First-principles data

Crystal  Symmetry  Functional  Electrons per atom (filled shells, Br 4p)  Band centre from the valence band top (filled shells, Br 4p) [eV]
monoclinic CsTl2NbBr8  #10  r2SCAN+rVV10  5.3  -2.34